DFT results

formula  space group  case  method  remark  result
the gas-phase ion-pair formation e⁻ + GeF3Br → GeF3⁺ + Br⁻ + e⁻  -  -  B2GP-PLYP-D3(BJ)//ωB97X-D3(BJ)  not checked against measurements  Eth (thermochemical, 0 K) 10.24 eV
gas-phase reaction Zn(SiH3)Cl → Zn(SiH3) + Cl  -  -  ωB97M(2)//PBE0-D3(BJ)  -  enthalpy of bond dissociation at 298 K 451.2 kJ mol⁻¹
amorphous Si3N4 with 4.3 NH2 and 4.3 NH per nm²  -  reaction [C4H10N]H* + Ru(EtCp)2 → [C4H10N]Ru(EtCp)* + EtCpH (Ru(EtCp)2 = bis(ethylcyclopentadienyl)ruthenium) at a full inhibitor layer of butylamine (bound by BuNH2 → C4H11N*; 1.7 per nm²), less one molecule per cell,, 1.16 nm² cell, gas at 10 Pa  transition-state theory on optB88-vdW//r2SCAN+rVV10  not checked against measurements; from a constrained structure, not a true saddle; its edge-sharing tetrahedra may be unusually reactive; one patch of a glass that a learned potential made; the slab has a lower form; with estimated vibrations  common logarithm of the forward reaction rate coefficient (per second, from the adsorbed state) at 250 °C -32.8
w-CoO(0001) with a bridging OH density of 5.7 × 10¹⁴ cm⁻² (Co native oxide model)  -  HfCl4 adsorbed on a full inhibitor layer of aniline (bound by aniline + OH* → C6H6N* + H2O; 3.6 per nm²), less one molecule per cell,, supercell area of 1.40 nm²  transition-state theory on r2SCAN+rVV10  not checked against measurements; with estimated vibrations  Arrhenius activation energy for molecular desorption (250 °C) 2.69 eV; log10 of the prefactor of molecular desorption in s⁻¹ at 250 °C 17.9; log10 of the molecular desorption rate constant in s⁻¹ at 150 °C -14.1; log10 of the molecular desorption rate constant in s⁻¹ at 250 °C -8.0; log10 of the molecular desorption rate constant in s⁻¹ at 350 °C -3.8
4H-SiC  P6₃mc  Sc–C defect pair (Sc_Si–Cᵢ), 4H polytype, charge -1, Cs symmetry, local vibrational mode: the highest of 3, mainly a stretch of C-C  r2SCAN meta-GGA  -  harmonic isotopic shift Δν relative to ¹²C on ¹³C labeling of the defect's C atom -33.9 cm^-1; harmonic isotope shift ν(¹³C) − ν(¹²C) for one C neighbor 1.35 Å from the defect's C -22.9 cm^-1
amorphous Al₂O₃ surface at a coverage of 7.2 OH per nm²  -  C atom (bonded to 3 H and Si; C-Si 1.88 Å) of intact adsorbed SiMe2(NMe2)2, coverage = 0.90/nm2  PBEsol ΔSCF on r2SCAN+rVV10 geometries  its lab check passed, but had no case like this; one small patch, and a learned potential made the glass; the surface is metastable, as it has a lower form  binding energy Eb of the carbon 1s level with respect to the vacuum level of the surface without adsorbates (calibrated to one measured line) 290.21 eV
gaseous Sn(tBu)(NMe2)  -  name: (tert-butyl)(dimethylamido)tin  binary-encounter-Bethe (BEB) theory on Hartree-Fock orbitals with an ωB97M-V threshold  not checked against measurements  total ionisation cross section σ_ion for 8 eV electrons 0.197 Å²; total ionisation cross section σ_ion for 10 eV electrons 1.04 Å²; total ionisation cross section σ_ion for 12 eV electrons 2.11 Å²; total ionisation cross section σ_ion for 15 eV electrons 4.20 Å²; total ionisation cross section σ_ion for 20 eV electrons 9.14 Å²; total ionisation cross section σ_ion for 30 eV electrons 16.3 Å²
Ag on Ta's site in amorphous Ta4N5  -  mean over sites  PBEsol on r2SCAN geometries  not checked against measurements; a learned potential made the glass  ΔE_sub, reference: bulk Ag, bulk Ta 3.07 eV
cyclo[CH(SiI₂)CHCHCHCH]* dissociation to (Cp)* and SiI₂* over the Si-terminated hexagonal MoSi₂(101̄1) surface  -  -  r2SCAN+rVV10//rev-vdW-DF2  not checked against measurements; the surface itself rearranges  reaction energy with each species adsorbed separately 0.07 eV
reaction SiClF₂(a) → SiClF(a) + F(a) on δ-Ni₂Si(100), Ni termination, b < a < c axis convention  -  -  r2SCAN+rVV10//rev-vdW-DF2  the same calculation in rev-vdW-DF2 missed its lab check  activation energy (Ea) relative to the adsorbed reactant state 1.12 eV
InGaZnO₄ (amorphous, low density, 5.53 g/cm³)  -  O atom (bonded to 1 In and 2 Ga; 2.55 Å from the defect) at an O vacancy (charge 0; the missing O was bonded to 2 Ga and 2 Zn; nearest metals Ga at 1.2 Å, Zn at 1.8 Å, Zn at 1.9 Å, Ga at 2.6 Å and Ga at 2.9 Å)  r2SCAN meta-GGA  not checked against measurements; a learned potential made the glass; with the core hole its sign may differ  initial-state contribution to the O 1s binding energy shift from the average over O atoms in the defect-free film 0.59 eV; change in the atom's initial-state O 1s binding energy on introducing the defect 0.03 eV
amorphous phase of In-Ga-Zn-O with 1:1:4 cation stoichiometry  -  O atom (bonded to 1 Ga and 2 Zn at 1.82 to 2.08 Å), sample 1, generated by quenching, no defect introduced  HSE06 on r2SCAN geometries  such values missed their lab check; a learned potential made the glass  C_Q (e²qQ/h) of ¹⁷O 3.66 MHz
H-covered Si(100)-p(2×1) with all dimers doubly occupied (one H per dimer Si)  -  O atom (in O2S; bonded to S) of reacted SO2 (inserted into a surface Si-Si bond), coverage = 0.85/nm2  r2SCAN ΔSCF on r2SCAN+rVV10 geometries  not checked against measurements; other products may be lower  O 1s core-level shift with respect to S-bound O in gaseous SO₂ -4.61 eV; O 1s BE shift, initial-state part (reference: O bonded to S in gas-phase SO₂) -2.01 eV; core-hole screening part of the O 1s CLS relative to O bonded to S in an isolated SO₂ molecule -2.60 eV
bare (100)-oriented germanium surface with asymmetric dimers in a primitive (2×2) pattern  -  surface Ge atom (bonded to 3 Ge, and to Cl of the adsorbate; 0.5 Å below the adsorbate-free surface's top heavy atom) beside reacted HCl (split into Cl (on Ge) and H (on Ge)), coverage = 0.78/nm2  PBEsol ΔSCF on r2SCAN+rVV10 geometries  a 3p hole stands in for the 3d one; other products may be lower  binding energy Eb of the germanium 3d5/2 level with respect to the vacuum level of the surface without adsorbates (calibrated to one measured line) 34.21 eV; EB(Ge 3d5/2) − EB(substrate Ge 3d5/2) 0.39 eV
methylated amorphous SiO₂ as a model for SiOCH, with 2.8 Si–CH₃ nm⁻² and 1.4 OH nm⁻²  -  benzotriazole adsorbed, supercell area of 1.45 nm²  transition-state theory on r2SCAN+rVV10  not checked against measurements; one patch of a glass that a learned potential made; the slab may have a lower form  Arrhenius activation energy for molecular desorption (250 °C) 0.84 eV; log10 of the prefactor of molecular desorption in s⁻¹ at 250 °C 17.7; log10 of the molecular desorption rate constant in s⁻¹ at 150 °C 7.6; log10 of the molecular desorption rate constant in s⁻¹ at 250 °C 9.6; log10 of the molecular desorption rate constant in s⁻¹ at 350 °C 10.9; log10 of the molecular desorption rate constant in s⁻¹ at 450 °C 11.8
polar orthorhombic Hf₀.₅Zr₀.₅O₂ (Pca2₁) with N on 3.12% of anion sites, charge-compensated by vacancies on 1.56% of O sites  -  fully relaxed Hf₁₆Zr₁₆O₆₁N₂ supercell, one special quasi-random structure  DFT (PBEsol)  not checked against measurements  K_VRH 217 GPa; shear modulus (Voigt–Reuss–Hill average) 104 GPa
wurtzite-type AlN with La substituting 25% of the cations in c-axis-oriented columns  -  σ = 0, Al₃₆La₁₂N₄₈ supercell, monodomain  DFT-LDA  not checked against measurements  C11 244 GPa; C12 128 GPa; C13 82 GPa; C33 313 GPa; C44 69 GPa
amorphous In-Ga oxide (In:Ga = 1:5)  -  O atom (neighbours Ga at 1.84 Å (which has 3 O), Ga at 1.88 Å (4 O), In at 2.20 Å (5 O); 2.05 Å from the defect) at an O vacancy (charge +1; the missing O was bonded to 1 In and 2 Ga; nearest metals Ga at 1.5 Å, Ga at 2.0 Å, In at 2.5 Å, Ga at 3.3 Å and Ga at 3.6 Å)  LAK on r2SCAN geometries  not checked against measurements; a learned potential made the glass; this form is never the stable one in HSE06  one-third of the trace of the ¹⁷O hyperfine tensor -62.7 MHz; principal value of A(¹⁷O) with the smallest magnitude -47.6 MHz; oxygen-17 principal hyperfine parameter A of intermediate magnitude -48.5 MHz; principal value of A(¹⁷O) with the largest magnitude -92.1 MHz
bixbyite In₂O₃  -  interstitial N (Nᵢ), charge +1, spin 1, about C1 symmetry, nucleus: In with 5 O at 2.07 to 2.22 Å and 1 N at 2.42 Å, 2.42 Å from the atom with the most spin  DD-PBE0 on HSE06 geometries  the isotropic part lacks core polarization  Fermi contact hyperfine parameter a of ¹¹⁵In 19.0 MHz; b(¹¹⁵In) (A∥ = a + 2b) 7.93 MHz
one Ru atom on free-standing pristine monolayer h-BN  -  where it lands, in a periodic sheet of 72 atoms  r2SCAN+rVV10  -  HOMO energy relative to the vacuum level on the atom's side -4.10 eV; energy of the lowest unoccupied state referenced to the atom-side vacuum level -2.73 eV
the aqueous oxidation of the Si-Ge bond of SiH3-GeH3 (a cluster model of SiGe) by peracetic acid  -  3 further explicit waters, etchant at 1 mol/L, one-step oxidation  LC-ωPBE-D3(BJ)/SMD//B3LYP-D4  this method missed its lab check; the change with temperature is unreliable; ωB97M-V's barriers for Ge and SiGe are far above those from measured etch rates  log₁₀(k_TST/s⁻¹) per bond (80 °C, [etchant] = 1 M) -8.2
fluorinated β-Ga2O3(010), with 11.6 F per nm²  -  reaction Ga* + 3 F* + SiCl4(g) → Ga vacancy + GaF2Cl(g) + SiFCl3(g) at a top Ga atom (originally bonded to 3 F and 2 O), 1.37 nm² cell  rev-vdW-DF2//r2SCAN+rVV10  r2SCAN+rVV10 missed its lab check on which materials etch; the surface is metastable, as it has a lower form  overall reaction energy per atom removed 3.10 eV
acid hydrolysis of the Ga–Sb bond in the GaSb cluster model Ga(OH)₂(H₂O)-SbH₂ by aqueous H₃O⁺  -  with 3 extra water molecules treated explicitly, 1 mol L⁻¹ etchant, via hydrolysis  PBE0-D3(BJ)/SMD//B3LYP-D4  this method missed its lab check; the change with temperature is unreliable; the metal has fewer neighbors than in many solids, so may react far more easily than its film; the metal may hold too few waters; ωB97M-V's barriers on metals are below measured ones  log₁₀(k_TST/s⁻¹) per bond (80 °C, [etchant] = 1 M) -0.1; log₁₀(k_TST/s⁻¹) per bond (160 °C, [etchant] = 1 M) 1.3
Sc-doped wurtzite GaN with Sc on 16.7% of cation sites  -  (0001) film, biaxial strain ε = 0%, one quasi-random cation arrangement in a Ga₄₀Sc₈N₄₈ cell  r2SCAN+rVV10  -  average Born effective charge of Ga perpendicular to the c axis 2.67 e; mean Z*33 of Ga (3 ∥ c) 2.78 e; average Born effective charge of Sc perpendicular to the c axis 3.01 e; mean Z*33 of Sc (3 ∥ c) 3.28 e; average Born effective charge of N perpendicular to the c axis -2.72 e; mean Z*33 of N (3 ∥ c) -2.86 e
Hf1 O4 Zr1  Pc  Y on the Hf site (Y_Hf), net magnetization 1 μB (q = 0), 0 μB (q = -1)  HSE06 hybrid DFT  the same atoms are lower as another defect; from an extrapolated curve; such values missed their lab check  Franck–Condon energy EFC in final charge state 0, from the ground-state geometry of initial charge state -1 1.11 eV; S (q = 0, from the q = -1 geometry) 34
clean (001)-oriented C54 TiSi₂ surface  -  C atom (bonded to H and 2 C) of intact adsorbed acetylacetone (enol), coverage = 0.64/nm2  r2SCAN ΔSCF on r2SCAN+rVV10 geometries  its lab check passed, but had no case like this; the thin slab distorts; the surface is metastable, as it has a lower form  C 1s binding energy (referenced to the Fermi level, calibrated to one measured line) 284.23 eV
B2 Zr1  P6/mmm  Co diffusing by the vacancy mechanism, replacing zirconium, with a zirconium-site vacancy as its partner  r2SCAN meta-GGA  this method missed its lab check; may not be converged with the cell's size; an upper bound; a lower path may be missing  extrinsic diffusion activation energy (fixed vacancy concentration) 4.33 eV
the reaction CH2C* + O* → CHC* + OH* on Co(0001)  -  -  optB88-vdW//rev-vdW-DF2  the same calculation in rev-vdW-DF2 missed its lab check  E_act vs. separately adsorbed reactants 1.48 eV
HCHO adsorbed on the Si-terminated HfSi(210) surface (b < c < a)  -  -  optB88-vdW//rev-vdW-DF2  the same calculation in rev-vdW-DF2 missed its lab check on binding energies  harmonic free energy of adsorption at 10 Pa and 200 °C -0.61 eV; harmonic free energy of adsorption at 10 Pa and 300 °C -0.35 eV; harmonic free energy of adsorption at 10 Pa and 400 °C -0.09 eV
amorphous phase of In-Ga-Zn-O with 1:2:1 cation stoichiometry  -  Ga atom (bonded to 4 O; 3.57 Å from the defect) at interstitial H (charge -1; as a hydroxyl; nearest metals Ga at 2.5 Å, Ga at 2.6 Å, Zn at 2.6 Å, In at 2.8 Å and Ga at 2.8 Å)  r2SCAN meta-GGA  such values missed their lab check; a learned potential made the glass; it may ionize in a larger cell; metals trap two of the electrons, and in HSE06 such forms are almost never as stable as charge +1; the sign means little, as η is near 1  ⁷¹Ga quadrupole coupling C_Q (eQV_zz/h) 14.6 MHz; quadrupole asymmetry parameter η 0.94
baddeleyite (ZrO₂)  -  interstitial Mn (Mnᵢ)  HSE06 hybrid DFT  -  dNN(Mn–O) at q = +5 1.81 Å; dNN(Mn–O) at q = +4 1.81 Å; dNN(Mn–O) at q = +3 1.84 Å; dNN(Mn–O) at q = +2 1.89 Å; dNN(Mn–O) at q = +1 2.03 Å; dNN(Mn–O) at q = 0 2.04 Å
bond scission of adsorbed CH₃O that gives HCHO* and H* on ruthenium (101̄1)  -  -  harmonic transition-state theory on rev-vdW-DF2  this method missed its lab check on barriers  log10 of the forward rate coefficient in s⁻¹ at 200 °C 6.2; log10 of the forward rate coefficient in s⁻¹ at 300 °C 7.3; log10 of the forward rate coefficient in s⁻¹ at 400 °C 8.1; common logarithm of the rate constant of the back reaction in s⁻¹ per site, at 300 °C and unit coverages 3.5